Simulation summary

| Crystal | Symmetry | Case | Theory | Remark | Result |
|---|---|---|---|---|---|
| MgSn4ZnO6 | - | neutral Mg-on-Sn antisite (site 3 of 4) in a sheet, 36-atom cell | HSE03 | doubtful | valence band maximum below the vacuum level 5.46 eV |
| Cu3Sc3SiGe2(10-10) surface | P-62m | 16.7 Å thick | r²SCAN | - | avg. NN distance rNN 2.570 Å; slab thickness between the outermost nuclei 15.74 Å; shortest interatomic distance 2.437 Å |
| Pb4Se3Te | P21/m | - | vdW-DF3-opt2 | - | calculated energy gap 0.44 eV |
| AlGa2N3 | P-4m2 | neutral nitrogen vacancy defect (site 1 of 3), 48 atoms per supercell | HSE | - | calculated gap between the highest occupied and lowest unoccupied levels 0.000 eV; maximum local spin moment 0.046 Bohr magnetons |